Relaxed structures from a DFT study of the reaction Si-C + CH3OH → Si-OCH3 + H-C of one molecule with one Si-C bond in hydrogenated amorphous silicon carbide (SiC:H) with 42% H (modelled as Si40C44H60)

They can include metastable forms, forms that only their symmetry keeps from distorting, and reference structures, such as a clean host or a free molecule. Many lattices were held, and may come from another functional. Learned potentials proposed many of the starting structures, and made any amorphous part.

A cell of the film after the gas was taken out (44 C, 60 H and 40 Si atoms), relaxed in r2SCAN+rVV10:
144
Lattice="11.4474 0.0899 0.2457 0.0923 10.924 -0.1013 0.2457 -0.1011 11.2469" pbc="T T T"
C 2.02 2.466 0.206
Si 9.653 3.372 0.187
Si 3.155 0.949 0.281
H 6.365 9.395 0.396
H 2.912 9.461 0.407
C 2.255 10.343 0.447
C 3.466 5.399 0.503
H 5.502 0.595 0.979
C 9.57 5.038 1.032
Si 5.234 5.863 0.994
C 8.711 8.076 0.993
Si 10.567 8.66 1.012
C 10.683 2.048 1.085
H 7.433 2.737 1.071
H 10.575 5.433 1.233
H 4.951 7.279 1.275
H 11.381 7.484 1.432
C 4.595 0.932 1.497
H 2.967 5.394 1.485
Si 9.639 0.542 1.561
Si 0.846 2.481 1.726
H 5.457 3.658 1.81
H 4.811 1.895 1.964
H 9.114 4.845 2.017
Si 1.322 10.351 2.055
H 7.2 9.995 2.179
C 10.9 10.106 2.184
H 4.408 0.209 2.3
C 5.672 4.6 2.339
H 7.344 1.073 2.41
H 0.797 3.82 2.374
H 2.175 8.062 2.371
H 6.759 4.591 2.498
H 5.556 8.142 2.633
Si 7.822 8.754 2.675
C 8.345 1.138 2.849
H 6.547 6.719 2.799
C 1.42 1.138 2.905
H 3.317 9.278 2.933
H 8.576 2.204 2.955
C 2.258 8.988 2.958
H 2.477 1.331 3.136
C 6.369 7.71 3.22
H 8.7 6.189 3.647
H 10.846 7.907 3.57
H 3.432 5.093 3.742
H 0.897 1.206 3.863
Si 10.567 9.324 3.882
H 4.519 2.005 3.981
Si 4.794 4.525 3.99
H 2.017 8.753 3.992
H 7.963 3.538 4.072
H 10.679 4.386 4.148
H 0.891 6.859 4.11
C 8.759 9.392 4.219
Si 8.359 0.422 4.6
H 10.639 1.5 4.612
H 5.139 9.911 4.645
C 4.658 2.784 4.737
C 8.818 6.274 4.737
Si 5.642 7.375 4.923
H 4.231 7.855 4.99
C 0.494 6.528 5.069
C 7.787 3.517 5.153
Si 10.517 5.447 5.194
H 1.02 9.966 5.203
C 5.66 5.567 5.282
C 9.911 1.367 5.419
H 2.071 2.151 5.44
Si 8.505 7.972 5.492
Si 7.482 5.28 5.607
H 1.271 5.954 5.577
C 11.442 9.681 5.565
Si 6.247 2.522 5.682
C 6.822 0.727 5.798
H 2.763 5.152 5.76
Si 5.929 10.004 5.91
Si 3.284 2.727 6.077
Si 9.29 3.014 6.151
C 6.741 8.229 6.165
H 8.273 9.962 6.308
Si 11.432 8.016 6.481
C 3.142 4.516 6.561
Si 10.387 0.027 6.663
C 10.337 4.558 6.847
Si 4.896 4.992 6.926
C 9.654 7.741 7.002
C 8.819 10.399 7.13
H 0.928 2.756 7.332
C 5.837 3.378 7.361
H 4.378 8.896 7.362
C 4.899 9.855 7.446
Si 7.622 0.913 7.507
H 2.528 4.659 7.45
C 7.695 5.673 7.487
H 1.748 6.883 7.54
H 4.139 10.613 7.587
C 8.557 2.522 7.718
C 3.499 1.873 7.788
Si 9.448 6.045 7.814
C 1.035 7.686 7.767
H 2.984 0.914 7.864
Si 6.658 7.264 7.867
H 4.094 7.044 8.046
H 1.644 8.578 7.971
Si 7.389 3.948 8.178
Si 11.535 3.914 8.166
C 4.991 6.423 8.167
Si 8.962 8.975 8.235
H 0.484 0.633 8.284
C 10.896 0.399 8.421
H 2.846 2.545 8.373
H 0.928 4.958 8.354
Si 5.178 2.185 8.661
Si 9.771 1.837 8.929
C 6.539 0.794 9.043
Si 5.974 9.946 8.986
H 2.164 10.112 8.99
C 7.355 8.596 9.146
H 4.941 6.024 9.189
H 2.775 4.225 9.496
C 9.997 6.32 9.666
Si 11.655 7.388 9.669
Si 10.279 10.079 9.682
C 10.928 3.033 9.79
H 10.488 5.361 9.908
H 5.08 9.667 10.138
H 3.946 0.707 10.158
H 6.696 6.37 10.242
H 1.167 6.45 10.193
Si 1.382 10.257 10.248
Si 8.046 1.159 10.288
C 5.124 3.093 10.322
Si 6.872 3.947 10.403
Si 0.647 1.726 10.555
C 11.501 9.025 10.574
Si 3.401 3.756 10.76
H 5.321 2.289 11.042
Si 7.945 9.072 11.033
C 6.993 5.71 11.071
C 9.027 10.668 11.06
H 3.264 6.143 11.21
C 8.043 2.758 11.287
Si 8.853 6.27 11.354

A cell of the film with the gas or its products, at a minimum along the reaction's path (45 C, 64 H, 1 O and 40 Si atoms), relaxed in r2SCAN+rVV10:
150
Lattice="10.943 0.0954 0.0464 0.0958 11.2304 -0.11 0.0471 -0.1086 11.5707" pbc="T T T"
H 0.761 7.313 -0.014
H 4.726 2.106 0.065
Si 9.584 3.053 0.057
C 7.866 3.923 0.108
Si 8.405 5.702 0.113
H 7.886 10.854 0.134
H 3.063 1.071 0.227
H 7.205 7.873 0.175
C 6.91 6.819 0.288
H 5.611 11.009 0.276
Si 4.006 4.358 0.408
H 10.085 9.678 0.461
C 10.873 10.428 0.585
Si 1.594 9.503 0.722
C 1.386 7.662 0.811
Si 3.077 6.896 0.857
H 2.742 3.874 1.047
H 10.642 5.618 1.067
C 4.503 8.083 1.17
C 6.949 1.764 1.538
C 9.654 5.735 1.533
H 10.64 11.013 1.484
H 5.995 1.226 1.621
Si 6.871 3.681 1.714
C 5.311 4.818 1.707
H 0.871 7.4 1.735
C 10.108 2.816 1.834
Si 5.81 6.74 1.767
H 0.262 2.696 1.862
H 3.02 5.983 2.033
H 9.661 6.732 1.965
H 2.807 11.137 2.121
H 9.738 1.891 2.29
C 2.484 10.095 2.259
H 7.534 1.387 2.392
H 4.832 4.531 2.652
H 8.967 8.901 2.666
Si 3.958 9.021 2.664
Si 9.492 4.326 2.779
H 0.884 5.947 2.862
H 7.596 7.627 3.037
H 10.704 8.682 2.959
H 1.798 10.096 3.116
C 7.708 4.188 3.341
H 4.66 1.138 3.428
C 6.657 7.203 3.417
H 3.494 7.801 3.437
C 9.714 8.515 3.372
H 9.569 7.447 3.51
H 9.365 0.311 3.849
C 0.975 6.175 3.928
C 5.032 9.743 3.95
H 7.689 3.298 3.996
H 10.355 4.377 3.981
H 2.188 7.698 3.967
H 0.154 10.922 4.033
H 4.594 5.594 4.056
H 2.17 1.462 4.178
O 1.251 7.53 4.185
H 1.738 5.506 4.35
H 5.273 2.763 4.386
Si 6.988 5.644 4.387
Si 5.12 0.28 4.547
H 7.548 0.481 4.474
H 10.976 6.054 4.461
C 10.101 11.13 4.528
Si 6.205 8.54 4.726
C 5.173 5.38 4.965
Si 9.506 9.419 4.963
C 6.798 0.68 5.247
H 2.625 3.73 5.169
H 9.228 5.803 5.234
H 2.501 9.108 5.325
H 6.881 1.736 5.507
Si 4.949 3.641 5.526
H 2.908 6.655 5.525
Si 3.904 9.555 5.495
Si 2.504 1.431 5.635
C 7.735 9.189 5.572
H 9.843 2.379 5.718
C 8.28 5.964 5.769
C 3.856 0.183 5.955
C 3.111 3.212 6.025
Si 10.154 0.985 6.133
H 1.308 10.868 6.138
H 0.269 4.365 6.184
Si 4.232 6.494 6.156
H 0.887 6.008 6.345
C 5.006 8.182 6.264
C 1.048 0.69 6.56
Si 8.426 7.75 6.629
H 0.132 8.077 6.582
C 10.115 8.697 6.62
Si 7.399 10.783 6.565
C 6.26 3.678 6.868
C 0.778 5.056 6.867
Si 7.937 4.572 7.09
H 6.498 2.672 7.222
Si 2.425 4.348 7.422
C 8.949 0.308 7.483
H 10.019 3.146 7.549
H 5.324 1.645 7.589
Si 4.53 0.423 7.651
H 0.131 5.218 7.733
C 3.84 5.571 7.745
C 5.979 10.413 7.864
H 1.438 7.15 8.002
Si 5.762 8.511 7.981
C 9.075 3.305 8.082
H 2.849 9.457 8.082
Si 9.947 9.995 8.066
Si 5.148 4.315 8.249
C 7.496 7.772 8.277
Si 1.379 0.667 8.387
Si 8.664 1.614 8.896
H 0.535 1.776 8.874
H 9.391 3.909 8.94
Si 7.758 5.982 8.854
C 3.225 0.881 8.982
C 1.722 7.342 9.04
C 0.529 10.424 9.021
C 2.181 3.694 9.175
Si 1.907 9.182 9.236
Si 3.44 6.594 9.273
Si 3.756 2.712 9.403
H 1.252 3.164 9.358
Si 8.228 9.166 9.419
C 6.306 4.94 9.547
C 4.889 7.787 9.531
Si 6.559 10.912 9.545
H 0.97 6.863 9.671
C 7.022 1.489 9.828
H 2.138 4.595 9.798
H 10.037 5.362 9.796
C 9.217 6.041 10.044
H 9.63 7.054 10.056
Si 6.54 3.275 10.449
C 9.511 1.376 10.64
Si 5.614 6.32 10.553
Si 3.468 0.058 10.681
H 8.679 8.666 10.742
Si 10.931 0.21 10.798
C 2.744 9.628 10.811
C 5.292 10.576 10.866
H 1.195 0.96 11.008
C 4.775 2.882 10.995
H 10.631 3.86 11.025
C 3.814 5.817 10.99
Si 4.49 8.891 11.024
Si 7.851 0.966 11.489

A cell of the film with the gas or its products, at a minimum along the reaction's path (45 C, 64 H, 1 O and 40 Si atoms), relaxed in r2SCAN+rVV10:
150
Lattice="10.943 0.0954 0.0464 0.0958 11.2304 -0.11 0.0471 -0.1086 11.5707" pbc="T T T"
H 4.688 2.2 0.055
Si 9.537 3.176 0.123
C 7.82 4.034 0.126
Si 8.343 5.821 0.121
H 0.691 7.398 0.068
H 3.032 1.17 0.224
H 7.131 7.977 0.17
H 7.861 10.958 0.151
C 6.841 6.922 0.273
H 5.567 11.097 0.283
Si 3.983 4.445 0.366
H 10.024 9.764 0.451
C 10.813 10.508 0.611
Si 1.541 9.595 0.749
Si 3.041 6.979 0.843
H 2.713 3.911 0.908
C 1.349 7.744 0.87
H 10.535 5.989 1.224
C 4.444 8.164 1.199
C 6.883 1.864 1.539
H 10.568 11.075 1.519
H 5.91 1.355 1.571
C 9.506 5.941 1.595
Si 6.823 3.78 1.728
C 5.262 4.909 1.699
Si 5.769 6.834 1.769
H 0.882 7.455 1.816
C 9.997 2.947 1.927
H 0.134 2.688 1.969
H 3.009 6.029 1.982
H 2.75 0.03 2.114
H 9.327 6.889 2.101
H 1.289 4.495 2.221
C 2.46 10.258 2.233
H 7.419 1.453 2.408
H 9.509 2.08 2.387
H 4.778 4.62 2.64
Si 3.835 9.085 2.686
Si 9.42 4.52 2.822
H 10.102 8.582 2.775
H 2.741 3.951 3.087
H 7.612 7.703 3.07
H 1.798 10.372 3.1
C 1.717 4.33 3.216
H 4.622 1.183 3.441
C 7.644 4.286 3.366
C 6.651 7.283 3.416
H 3.143 7.95 3.417
H 2.222 6.179 3.592
H 1.133 3.565 3.73
C 10.377 8.294 3.794
H 9.298 0.253 3.886
H 10.255 7.218 3.927
H 0.51 8.404 3.861
H 7.658 3.386 4.008
H 10.264 4.788 4.007
O 1.67 5.497 4.011
C 4.958 9.767 3.963
H 0.128 10.968 4.021
H 4.53 5.667 4.05
H 2.15 1.518 4.205
H 5.223 2.843 4.389
Si 6.93 5.729 4.411
H 7.501 0.538 4.46
C 10.083 11.111 4.542
Si 5.068 0.309 4.554
Si 6.179 8.603 4.729
C 5.1 5.467 4.968
Si 9.577 9.392 5.054
C 6.755 0.718 5.241
H 2.594 3.81 5.243
H 9.172 5.896 5.25
H 2.447 9.13 5.343
H 6.814 1.778 5.5
Si 4.901 3.72 5.535
H 2.842 6.841 5.542
Si 3.854 9.598 5.517
C 7.748 9.227 5.55
Si 2.476 1.492 5.662
H 9.801 2.385 5.671
C 8.227 6.045 5.793
C 3.814 0.228 5.97
Si 10.122 1.005 6.132
C 3.086 3.263 6.071
H 0.87 5.946 6.124
H 0.226 4.327 6.209
Si 4.165 6.591 6.158
H 1.288 10.919 6.163
C 4.987 8.255 6.283
C 1.013 0.741 6.572
Si 7.386 10.839 6.562
Si 8.38 7.81 6.673
C 0.737 5.098 6.799
H 11.016 8.193 6.803
C 10.077 8.752 6.759
C 6.221 3.763 6.869
Si 7.898 4.649 7.099
H 6.451 2.755 7.225
Si 2.37 4.422 7.429
C 8.919 0.374 7.503
H 9.96 3.183 7.48
H 5.282 1.718 7.582
H 0.079 5.384 7.627
Si 4.499 0.489 7.655
C 3.782 5.658 7.742
C 5.96 10.488 7.868
H 1.355 7.211 8.04
Si 5.723 8.592 7.999
C 9.055 3.379 8.062
H 2.782 9.536 8.098
Si 9.899 10.075 8.142
Si 5.099 4.403 8.244
C 7.449 7.854 8.312
Si 1.338 0.742 8.4
Si 8.642 1.706 8.911
H 0.504 1.863 8.872
H 9.436 3.991 8.888
Si 7.718 6.057 8.867
C 3.189 0.957 8.985
C 1.663 7.421 9.068
C 0.484 10.521 9.069
C 2.134 3.782 9.189
Si 3.39 6.684 9.267
Si 1.853 9.263 9.262
Si 3.716 2.796 9.394
H 1.208 3.251 9.385
C 6.259 5.026 9.546
C 4.832 7.883 9.536
Si 8.172 9.244 9.469
Si 6.525 10.995 9.558
H 0.935 6.94 9.726
C 7.001 1.57 9.835
H 2.105 4.676 9.819
H 9.986 5.425 9.823
H 9.604 7.128 10.04
C 9.178 6.121 10.054
Si 6.513 3.364 10.447
Si 5.562 6.414 10.541
Si 3.427 0.141 10.688
C 9.487 1.502 10.681
Si 10.894 0.316 10.84
H 8.616 8.739 10.792
C 2.694 9.71 10.834
C 5.248 10.66 10.874
C 4.756 2.965 10.97
C 3.772 5.908 10.973
Si 4.443 8.977 11.045
H 1.164 1.052 11.061
H 10.612 3.995 11.152
Si 7.818 1.07 11.505

A cell of the film after the reaction (45 C, 64 H, 1 O and 40 Si atoms), relaxed in r2SCAN+rVV10:
150
Lattice="10.943 0.0954 0.0464 0.0958 11.2304 -0.11 0.0471 -0.1086 11.5707" pbc="T T T"
H 4.831 2.022 0.058
Si 9.687 3.062 0.084
C 7.959 3.901 0.122
Si 8.46 5.698 0.127
H 7.992 10.824 0.053
H 3.159 1.012 0.225
H 7.193 7.821 0.205
C 6.936 6.758 0.303
H 5.713 10.941 0.289
Si 4.091 4.261 0.419
H 10.17 9.69 0.448
C 10.974 10.414 0.609
Si 1.677 9.462 0.733
C 1.444 7.617 0.763
Si 3.114 6.803 0.867
H 2.84 3.749 1.056
H 10.672 5.833 1.143
C 4.535 7.981 1.218
C 7.068 1.721 1.531
H 10.753 10.98 1.521
H 6.126 1.165 1.635
C 9.663 5.841 1.575
H 0.852 7.292 1.612
Si 6.979 3.632 1.729
C 5.387 4.729 1.728
Si 5.858 6.649 1.797
H 8.592 9.025 1.789
H 0.395 2.755 1.871
C 10.24 2.884 1.871
H 2.991 5.878 2.033
H 3.023 11.088 1.965
H 9.551 6.799 2.094
C 2.593 10.111 2.226
H 8.67 10.725 2.198
H 7.671 1.365 2.38
H 9.867 1.98 2.369
H 7.211 9.807 2.561
C 8.305 9.759 2.55
H 4.907 4.422 2.666
Si 3.93 8.906 2.706
Si 9.61 4.416 2.794
H 7.683 7.481 3.08
H 1.925 10.295 3.076
H 4.78 0.993 3.432
C 7.836 4.136 3.359
C 6.725 7.085 3.444
H 3.23 7.787 3.437
H 0.88 8.331 3.389
H 0.514 6.589 3.462
H 10.543 11.246 3.673
H 10.532 4.658 3.941
C 0.347 7.556 3.945
H 7.868 3.229 3.989
O 9.896 7.895 4.043
C 5.056 9.582 3.985
H 4.677 5.472 4.063
H 2.246 1.348 4.188
Si 9.094 9.348 4.202
H 5.387 2.653 4.391
Si 7.07 5.546 4.423
H 7.671 0.447 4.481
Si 5.208 0.124 4.556
C 10.382 10.64 4.576
H 0.375 9.986 4.662
Si 6.231 8.386 4.768
H 0.784 7.501 4.948
C 5.246 5.269 4.979
H 2.731 3.615 5.166
H 9.295 5.746 5.24
C 6.897 0.547 5.257
H 2.53 8.987 5.369
H 9.871 1.942 5.5
Si 5.045 3.526 5.533
H 2.963 6.545 5.454
C 7.823 9.046 5.54
Si 3.946 9.433 5.527
Si 2.594 1.316 5.64
H 6.912 1.598 5.555
C 8.358 5.877 5.798
H 1.051 5.658 5.947
C 3.94 0.064 5.963
C 3.211 3.092 6.024
Si 10.266 0.638 6.109
Si 4.275 6.38 6.149
H 0.367 4.061 6.198
H 1.502 10.73 6.218
C 5.044 8.065 6.301
H 10.958 8.449 6.361
C 1.159 0.548 6.581
Si 8.52 7.667 6.631
Si 7.509 10.639 6.562
C 0.889 4.883 6.701
C 6.347 3.585 6.883
Si 8.025 4.484 7.094
H 9.99 2.884 7.237
C 10.221 8.328 7.158
H 6.586 2.587 7.26
Si 2.501 4.233 7.404
C 9.054 0.126 7.507
H 0.22 5.28 7.471
H 5.402 1.552 7.571
Si 4.619 0.326 7.653
C 3.896 5.476 7.744
C 9.211 3.179 7.948
H 1.622 7.118 7.949
H 10.638 7.589 7.853
C 6.067 10.313 7.866
Si 5.821 8.412 8.008
H 2.917 9.405 8.103
Si 5.221 4.233 8.248
C 7.551 7.697 8.278
Si 10.009 9.88 8.256
Si 1.465 0.583 8.407
H 9.764 3.778 8.684
Si 8.781 1.543 8.88
H 0.619 1.705 8.852
Si 7.823 5.901 8.854
C 3.317 0.798 8.989
C 1.82 7.271 9.016
C 0.619 10.371 9.101
C 2.249 3.608 9.168
Si 3.513 6.5 9.284
Si 1.993 9.114 9.267
Si 3.839 2.633 9.403
H 1.327 3.076 9.375
C 6.37 4.872 9.55
Si 8.245 9.065 9.507
H 1.028 6.757 9.567
C 4.947 7.704 9.559
Si 6.64 10.831 9.557
C 7.13 1.423 9.81
H 2.216 4.514 9.781
H 10.064 5.253 9.818
C 9.277 5.976 10.043
H 9.727 6.972 10.014
Si 6.636 3.217 10.451
Si 5.666 6.237 10.57
Si 3.564 -0.015 10.693
C 9.629 1.378 10.654
Si 0.106 0.115 10.794
H 8.64 8.555 10.843
C 2.834 9.56 10.831
C 5.379 10.498 10.888
H 1.31 0.963 11.042
C 4.873 2.801 10.991
C 3.873 5.72 11.005
H 10.732 3.881 11.063
Si 4.563 8.808 11.063
H 0.928 7.233 11.438
Si 7.963 0.94 11.47

A cell of the film after the gas was taken out (44 C, 60 H and 40 Si atoms), relaxed in r2SCAN+rVV10:
144
Lattice="10.943 0.0954 0.0464 0.0958 11.2304 -0.11 0.0471 -0.1086 11.5707" pbc="T T T"
H 4.696 2.102 0.035
Si 9.583 3.119 0.062
C 7.855 3.966 0.097
Si 8.361 5.759 0.074
H 0.714 7.334 0.056
H 7.127 7.902 0.138
H 7.87 10.883 0.133
H 3.036 1.08 0.207
C 6.851 6.844 0.253
H 5.573 11.015 0.275
Si 3.996 4.354 0.414
H 10.036 9.689 0.45
C 10.827 10.433 0.6
Si 1.557 9.519 0.739
Si 3.039 6.879 0.878
C 1.361 7.674 0.869
H 2.755 3.847 1.075
H 10.584 5.884 1.061
C 4.455 8.07 1.195
C 9.578 5.907 1.495
H 10.587 11.009 1.504
H 6.012 1.27 1.646
C 6.969 1.801 1.55
Si 6.9 3.719 1.72
C 5.317 4.827 1.707
H 0.321 2.861 1.819
C 10.165 2.978 1.844
Si 5.796 6.756 1.763
H 0.876 7.391 1.805
H 2.97 5.943 2.036
H 9.473 6.888 1.955
H 2.871 11.19 1.982
C 2.481 10.19 2.214
H 7.565 1.421 2.396
H 9.816 2.075 2.362
H 4.833 4.532 2.646
Si 9.543 4.518 2.749
Si 3.84 8.999 2.677
H 10.107 8.542 2.771
H 7.643 7.66 3.043
H 1.82 10.308 3.082
C 7.774 4.246 3.335
H 4.632 1.108 3.433
C 6.695 7.218 3.4
H 3.135 7.882 3.406
C 10.354 8.214 3.785
H 9.313 0.179 3.873
H 10.477 4.809 3.877
H 10.137 7.151 3.891
H 0.498 8.242 3.862
C 4.969 9.688 3.948
H 7.81 3.347 3.979
H 4.615 5.599 4.029
H 0.141 10.891 4.017
H 2.128 1.425 4.168
H 5.313 2.77 4.342
H 7.504 0.431 4.445
Si 7.011 5.664 4.387
Si 5.077 0.227 4.541
C 10.094 11.039 4.534
Si 6.192 8.527 4.714
C 5.185 5.385 4.943
Si 9.582 9.324 5.05
H 2.638 3.704 5.103
C 6.765 0.631 5.229
H 9.238 5.811 5.275
H 2.447 9.043 5.325
H 2.898 6.647 5.412
H 6.841 1.692 5.473
Si 4.96 3.636 5.486
C 7.757 9.149 5.545
Si 3.855 9.514 5.494
Si 2.483 1.412 5.619
H 9.793 2.313 5.66
C 8.28 5.965 5.791
C 3.814 0.145 5.95
H 0.967 5.78 5.88
C 3.12 3.195 5.968
Si 10.126 0.936 6.123
H 0.264 4.189 6.13
Si 4.205 6.488 6.115
H 1.295 10.861 6.148
C 4.984 8.169 6.26
C 1.021 0.684 6.56
C 0.795 5.005 6.636
Si 7.39 10.759 6.555
Si 8.395 7.735 6.667
H 11.03 8.125 6.795
C 10.087 8.679 6.752
C 6.241 3.67 6.855
Si 7.913 4.566 7.088
H 6.473 2.664 7.213
Si 2.403 4.34 7.343
H 0.128 5.407 7.406
C 8.925 0.299 7.494
H 9.984 3.111 7.482
Si 4.499 0.408 7.638
H 5.282 1.636 7.556
C 3.797 5.576 7.708
C 5.957 10.405 7.859
H 1.352 7.111 8.033
Si 5.715 8.505 7.985
C 9.072 3.306 8.055
H 2.789 9.439 8.082
Si 9.905 9.999 8.133
Si 5.11 4.315 8.223
C 7.444 7.776 8.294
Si 1.347 0.66 8.39
Si 7.705 5.979 8.843
Si 8.651 1.63 8.902
H 0.505 1.766 8.882
H 9.442 3.918 8.886
C 3.196 0.875 8.973
C 2.132 3.7 9.102
C 1.665 7.324 9.059
C 0.496 10.433 9.054
Si 1.862 9.169 9.248
H 1.204 3.171 9.289
Si 3.39 6.581 9.263
Si 3.716 2.72 9.377
C 6.256 4.943 9.535
C 4.829 7.785 9.529
Si 8.173 9.165 9.455
Si 6.527 10.915 9.55
H 2.084 4.603 9.721
H 0.934 6.853 9.722
C 7.008 1.495 9.832
H 9.991 5.37 9.768
C 9.178 6.06 10.002
H 9.596 7.07 9.988
Si 6.515 3.287 10.444
Si 5.556 6.32 10.542
Si 3.435 0.052 10.674
C 9.504 1.419 10.664
Si 10.909 0.232 10.824
H 8.617 8.663 10.778
C 2.703 9.622 10.818
C 5.256 10.571 10.867
H 1.179 0.967 11.044
C 4.745 2.886 10.975
H 10.616 3.922 10.999
C 3.766 5.807 10.99
Si 4.446 8.883 11.04
Si 7.844 0.996 11.495

A cell of the film with the gas or its products, at a minimum along the reaction's path (45 C, 64 H, 1 O and 40 Si atoms), relaxed in r2SCAN+rVV10:
150
Lattice="11.4474 0.0899 0.2457 0.0923 10.924 -0.1013 0.2457 -0.1011 11.2469" pbc="T T T"
Si 8.538 6.389 0.125
C 1.959 2.487 0.21
Si 9.599 3.401 0.207
Si 3.103 0.979 0.259
H 2.857 9.499 0.342
H 6.318 9.392 0.371
C 2.199 10.378 0.381
C 3.372 5.438 0.475
C 8.683 8.114 0.95
H 5.425 0.537 0.953
Si 5.128 5.875 1.023
Si 10.515 8.69 0.99
C 10.624 2.064 1.097
H 7.37 2.771 1.087
C 9.511 5.065 1.059
H 10.512 5.47 1.264
H 4.786 7.282 1.345
H 2.844 5.465 1.442
H 11.318 7.513 1.417
C 4.536 0.906 1.48
Si 9.57 0.56 1.553
Si 0.797 2.47 1.74
H 5.191 3.655 1.793
H 2.071 8.076 1.925
H 4.801 1.847 1.965
H 9.052 4.862 2.04
Si 1.248 10.342 1.98
H 7.018 9.899 2.212
C 10.825 10.129 2.165
H 4.321 0.175 2.27
C 5.515 4.561 2.327
H 7.257 1.002 2.397
H 0.757 3.791 2.425
H 6.602 4.455 2.44
H 5.831 7.667 2.418
Si 7.822 8.733 2.632
C 2.091 8.842 2.71
C 8.255 1.127 2.832
H 7.028 6.468 2.821
C 1.378 1.098 2.892
H 8.431 2.206 2.914
H 3.146 9.064 2.909
H 2.434 1.291 3.124
C 6.63 7.435 3.122
H 10.759 7.924 3.548
H 1.67 8.391 3.599
H 8.727 6.153 3.676
H 0.851 1.151 3.849
H 3.329 5.066 3.783
Si 10.486 9.342 3.864
H 4.448 1.977 4.001
Si 4.694 4.5 4.004
H 7.913 3.538 4.075
H 0.753 6.851 4.09
H 10.64 4.375 4.193
C 8.686 9.408 4.201
H 4.393 7.848 4.32
Si 8.299 0.439 4.591
H 10.59 1.523 4.617
H 5.142 9.968 4.614
Si 5.694 7.301 4.726
C 4.585 2.76 4.754
C 8.792 6.256 4.763
C 0.419 6.546 5.081
C 7.729 3.515 5.155
Si 10.474 5.438 5.239
H 3.437 9.294 5.159
H 0.885 10.024 5.153
C 5.593 5.548 5.272
H 1.925 8.432 5.278
C 9.849 1.389 5.412
H 2.006 2.116 5.47
Si 8.437 7.968 5.47
C 11.331 9.7 5.548
Si 7.425 5.271 5.607
H 1.247 6.026 5.566
Si 6.185 2.523 5.686
C 6.78 0.741 5.8
H 2.69 5.139 5.787
C 2.772 8.772 5.847
Si 5.912 10.007 5.893
Si 3.218 2.709 6.101
C 6.641 8.205 6.098
Si 9.232 3.027 6.159
H 8.205 9.968 6.306
O 3.329 7.592 6.38
Si 11.325 8.032 6.489
C 3.075 4.496 6.577
H 2.442 9.473 6.623
Si 10.304 0.049 6.654
H 4.234 7.764 6.669
C 10.28 4.567 6.884
Si 4.826 4.993 6.926
C 9.557 7.753 6.998
C 8.744 10.414 7.129
H 0.873 2.77 7.358
C 5.778 3.381 7.363
Si 7.566 0.939 7.514
H 2.476 4.648 7.474
C 7.628 5.676 7.479
C 4.936 9.962 7.466
H 1.563 6.843 7.568
H 4.311 9.079 7.571
H 4.267 10.804 7.582
C 8.5 2.544 7.726
C 3.436 1.876 7.821
Si 9.372 6.056 7.823
C 0.866 7.649 7.805
H 2.923 0.917 7.917
Si 6.596 7.262 7.851
H 1.511 8.501 8.043
Si 11.483 3.931 8.192
Si 7.323 3.962 8.187
Si 8.901 8.991 8.23
H 0.415 0.656 8.263
C 4.986 6.347 8.253
C 10.825 0.425 8.409
H 2.785 2.556 8.397
H 0.873 4.973 8.382
H 4.046 6.887 8.398
Si 5.122 2.209 8.681
Si 9.715 1.868 8.937
H 2.079 10.136 8.925
Si 5.972 10.001 9.007
C 6.509 0.845 9.073
C 7.299 8.609 9.128
H 5.176 5.827 9.2
H 2.705 4.224 9.482
C 9.883 6.322 9.684
Si 11.53 7.385 9.697
Si 10.216 10.105 9.673
C 10.87 3.057 9.808
H 10.383 5.363 9.911
H 3.908 0.757 10.14
H 5.039 9.706 10.123
H 1.042 6.452 10.228
Si 1.317 10.282 10.199
Si 7.995 1.205 10.301
C 5.062 3.128 10.336
H 6.631 6.427 10.302
Si 6.808 3.986 10.424
Si 0.584 1.748 10.559
C 11.439 9.052 10.561
Si 3.328 3.781 10.755
Si 7.9 9.09 11.01
H 5.259 2.327 11.06
C 6.912 5.749 11.121
H 3.204 6.176 11.147
C 8.963 10.698 11.05
C 7.987 2.798 11.306
